Simulation summary

DFT-PBEsol predicts that orthorhombic Ir5Mo (No. 65) (constrained to the CrIr5 lattice) has a calculated band gap of 0.00 eV.

PBEsol+DMFT gives tetragonal ZnMnS2 (No. 115) (constrained to the MnZnSe2 lattice) a largest lasting moment of a d shell in the paramagnet of 4.731 μB and a largest instantaneous moment of a d shell of 4.759 μB.